First-principles data

[HSE06 hybrid DFT] monoclinic HfO2, complex of an oxygen monovacancy and a carbon-for-oxygen substitution (remark: C_O–v_O(+8) may not be converged): metastable (8+/7+) thermodynamic transition level above the valence band edge = 1.94 eV, metastable (8+/7+) thermodynamic transition level below the conduction band edge = 3.75 eV